Simulation summary

At the GGA-PBEsol level, ordered Mg₀.₂₅Zn₀.₇₅ in P6₃/mmc, #194 (remark: doubtful: the cell and its end members may not have kept one structure) shows an energy of mixing from Zn and Mg in the P63/mmc structure of -52.44 meV/atom.